Calculated properties

formula	symmetry	theory	remark	formation energy [eV/atom]
PtVSe3Te	Pm	TM	doubtful: it includes the strain energy of another functional's geometry	-0.50